Within r2SCAN, P substituting for Si at the coincidence interface of C54 TiSi2(001) with Ru(0001) (most stable site, one solute atom per 0.79 nm², matched at 1:3 surface cells, rotated by 29.9°, Ru strained by 2% and 1.4%, with a the shortest axis and c the longest) (remark: an idealized interface, with no sites tried inside the Ru) is found to have a d$_{min}$(P-Ti) at the P solute of 2.47 Å, a d$_{min}$(P-Si) at the P solute of 2.49 Å, a P solute charge from Bader analysis of -1.18 e and a V$_{Vor}$(P solute) of 14.1 Å^3.
P substituting for Sc at the coincidence interface of Al3Sc(111) with Ti-terminated TiN(111) (most stable site, one solute atom per 0.87 nm², matched at 1:4 surface cells, rotated by 0°, TiN strained by -3.4% and -3.4%) was studied in r2SCAN (remark: an idealized interface, with no sites tried inside the TiN), where its d$_{min}$(P-Ti) at the P solute equals 2.50 Å, its d$_{min}$(P-Al) at the P solute equals 2.88 Å, its P solute charge from Bader analysis equals -1.67 e and its V$_{Vor}$(P solute) equals 16.0 Å^3.